gaseous Co(allyl)(CO)3, name: (allyl)tricarbonylcobalt by binary-encounter-Bethe (BEB) theory on G0W0 levels//ωB97X-D3(BJ) (remark: not checked against measurements) -> total electron-impact ionization cross section at the peak 20.7 Å², electron energy E_max at peak ionization cross section 92 eV
gaseous P(NH2), name: amidophosphorus by binary-encounter-Bethe (BEB) theory on G0W0 levels//ωB97X-D3(BJ) (remark: this method missed its lab check; a ground state's spin is unsure) -> total electron-impact ionization cross section at the peak 6.83 Å²
gaseous HfCl4(thf), name: tetrachloro(tetrahydrofuran)hafnium by binary-encounter-Bethe (BEB) theory on G0W0 levels//ωB97X-D3(BJ) (remark: not checked against measurements) -> total electron-impact ionization cross section at the peak 29.9 Å², electron energy E_max at peak ionization cross section 72 eV
gaseous SnH(OMe)3, name: hydridotrimethoxotin by binary-encounter-Bethe (BEB) theory on Hartree-Fock orbitals with an ωB97M-V threshold (remark: this method missed its lab check) -> total electron-impact ionization cross section at the peak 16.2 Å²
gaseous Al(vinyl), name: vinylaluminium by binary-encounter-Bethe (BEB) theory on Hartree-Fock orbitals with an ωB97M-V threshold (remark: this method missed its lab check) -> total electron-impact ionization cross section at the peak 8.90 Å²
gaseous SiHBr, name: bromosilylene by binary-encounter-Bethe (BEB) theory on G0W0 levels//ωB97X-D3(BJ) (remark: this method missed its lab check) -> total electron-impact ionization cross section at the peak 8.67 Å²
gaseous NbHEt4, name: tetraethylhydridoniobium by binary-encounter-Bethe (BEB) theory on Hartree-Fock orbitals with an ωB97M-V threshold (remark: not checked against measurements) -> total electron-impact ionization cross section at the peak 28.2 Å², electron energy E_max at peak ionization cross section 72 eV
gaseous Rh(Me-amd)(C2H4)2, name: (N,N'-dimethylacetamidinato)bis(ethylene)rhodium by binary-encounter-Bethe (BEB) theory on G0W0 levels//ωB97X-D3(BJ) (remark: not checked against measurements) -> total electron-impact ionization cross section at the peak 36.3 Å², electron energy E_max at peak ionization cross section 72 eV
gaseous SiH2(NMe2)2, name: bis(dimethylamino)silane by binary-encounter-Bethe (BEB) theory on Hartree-Fock orbitals with an ωB97M-V threshold (remark: this method missed its lab check) -> total electron-impact ionization cross section at the peak 19.1 Å²
gaseous GeHMe2, name: hydridodimethylgermanium by binary-encounter-Bethe (BEB) theory on G0W0 levels//ωB97X-D3(BJ) (remark: this method missed its lab check) -> total electron-impact ionization cross section at the peak 10.9 Å²
gaseous SnCl4(NH3), name: amminetetrachlorotin by binary-encounter-Bethe (BEB) theory on G0W0 levels//ωB97X-D3(BJ) (remark: this method missed its lab check) -> total electron-impact ionization cross section at the peak 20.4 Å²
gaseous AlF3(SMe2), name: (dimethyl sulfide)trifluoroaluminium by binary-encounter-Bethe (BEB) theory on Hartree-Fock orbitals with an ωB97M-V threshold (remark: this method missed its lab check) -> total electron-impact ionization cross section at the peak 12.8 Å²
gaseous SbBr3, name: antimony tribromide by binary-encounter-Bethe (BEB) theory on G0W0 levels//ωB97X-D3(BJ) (remark: this method missed its lab check) -> total electron-impact ionization cross section at the peak 17.5 Å²
gaseous GaMeI, name: iodo(methyl)gallium by binary-encounter-Bethe (BEB) theory on G0W0 levels//ωB97X-D3(BJ) (remark: this method missed its lab check) -> total electron-impact ionization cross section at the peak 12.4 Å²
gaseous Ge(dmamp), name: (1-dimethylamino-2-methyl-2-propoxo)germanium by binary-encounter-Bethe (BEB) theory on G0W0 levels//ωB97X-D3(BJ) (remark: this method missed its lab check) -> total electron-impact ionization cross section at the peak 25.7 Å²
gaseous GeBr2, name: dibromogermylene by binary-encounter-Bethe (BEB) theory on G0W0 levels//ωB97X-D3(BJ) (remark: this method missed its lab check) -> total electron-impact ionization cross section at the peak 12.6 Å²